Computed values

trimethylsilylated α-cristobalite SiO₂(101) (2.4 OSiMe3/nm², 2.4 OH/nm²), C atom (in C6H10; bonded to 2 C, and to Si of the surface) of reacted 3-hexyne (turned into C7H13 (with CH3 from the slab, on Si)), adsorbed at an areal density of 0.61/nm² by r2SCAN on r2SCAN+rVV10 geometries (remark: one of several forms of this termination; other products may be lower) → ground-state partial charge on C from Bader analysis -0.67 e, C Bader charge (core-hole state, incl. hole charge) -1.46 e, Bader electrons gained by the adsorbate upon core-hole creation (overestimates the charge transfer) 0.42
0.25 ML O(hcp)/Ru(0001)-(2×2), C atom (bonded to 3 H and C; 1.6 Å above the adsorbate-free surface's top heavy atom) of intact adsorbed C2H6, adsorbed at an areal density of 0.99/nm² by r2SCAN on r2SCAN+rVV10 geometries → ground-state partial charge on C from Bader analysis -0.04 e, C Bader charge (core-hole state, incl. hole charge) -1.11 e, Bader electrons gained by the adsorbate upon core-hole creation (overestimates the charge transfer) 0.31
bare Mo(110) surface, C atom (bonded to 3 H and Al) of intact adsorbed AlMe2(OiPr), adsorbed at an areal density of 0.89/nm² by r2SCAN on r2SCAN+rVV10 geometries (remark: at best metastable, as a reacted form is lower) → ground-state partial charge on C from Bader analysis -0.71 e, C Bader charge (core-hole state, incl. hole charge) -1.36 e, Bader electrons gained by the adsorbate upon core-hole creation (overestimates the charge transfer) 0.57
Si(100)-(2×1), with one Cl on each dimer atom, C atom (bonded to H, C and N; one of 2 alike) of intact adsorbed 1,3-dimethylimidazol-2-ylidene, coverage 0.85 per nm² by r2SCAN on r2SCAN+rVV10 geometries (remark: a bond of the surface opens; less sure, as electrons probably drifted into a level that the hole pulls down) → C Bader charge (core-hole state, incl. hole charge) -0.76 e, Bader electrons gained by the adsorbate upon core-hole creation (overestimates the charge transfer) 0.25